{"formula": "GaTlS2", "sg": "I222, No. 23", "xc": "DFT (LDA)", "remark": "doubtful: the cell and its end members may not have kept one structure", "energy relative to the composition-weighted average of TlS and GaS in their I4/mcm forms [meV atom⁻¹]": 15.81}